Calculated properties

At the LAK on r2SCAN geometries level, an O atom (bonded to 1 In and 2 Ga; 2.91 Å from the defect) at interstitial H (charge -1; as H on metal; nearest metals In at 1.8 Å, In at 2.0 Å, Ga at 3.0 Å, Ga at 3.0 Å and In at 3.1 Å) in InGaZnO₄ with an amorphous structure (remark: such values missed their lab check; a learned potential made the glass; usually not the lowest form at this charge; includes a lasting rearrangement of the glass) shows a quadrupole coupling C_Q of ¹⁷O of 4.22 MHz.